Computed values

Formula, Space group, System, Functional, Remark, Largest on-site spin moment [μ_B], experimental value
cubic YbCo2, Fd-3m, "Ti substituting for Yb (Ti_Yb), doped with 25% titanium", PBEsol, 4f moments left out, 0.703, -
monoclinic Cu2Ti3O8, C2/m, -, GAM, not the ground state, 0.532, -
orthorhombic LiEuO2, Pnma, "(100)-oriented surface, 5.6-Å-thick slab", HSE06, -, 5.939, -
rhombohedral LaFeAl2O6, R3, -, optB88-vdW, not the ground state, 3.918, -
CsCrSe2, R-3m, -, PBEsol, -, 3.003, -
rhombohedral CdHg3Se3Te, R3m, "neutral Te-on-Cd antisite defect (Te_Cd), 32-atom simulation cell", HSE06, -, 0.000, -
triclinic CoBiAsO5, P-1, -, r2SCAN+rVV10, -, 2.623, -
monoclinic SrCuCrS3, P2_1/m, -, r2SCAN, -, 2.905, -
In5P4As, I-4, "neutral In vacancy (next to 1 As and 3 P), 30-atom cell", HLE17, -, 0.407, -
cubic Ba2NbIrO6, Fm-3m, "Bi substituting for Ba (Bi_Ba), 1 out of 8", TASK, -, 0.168, -
scheelite dysprosium vanadate, -, -, SCAN+rVV10, -, 4.908, "DyVO4 (phase not stated): ordered moment = 8.6 μB (for Dy, 1.5 K, neutron diffraction)"
triclinic Mg2CuAs2O8, P-1, -, optB88-vdW, -, 0.578, -
EuVO4, -, "(001) film, about 11 Å thick, with S for the outermost O", HSEsol, "doubtful: the run may have ended in a false, metastable or unconverged electronic or spin state", 6.438, -
monoclinic Ca2Ru3O8, C2/m, "(110)-oriented surface, 5.0-Å-thick slab", HSE06, -, 1.333, -
monoclinic Fe2TiO5 (ferric titanate), C2/c, -, LDA+U, -, 4.061, -
monoclinic KFeSSe, P2, -, vdW-DF2, -, 2.761, -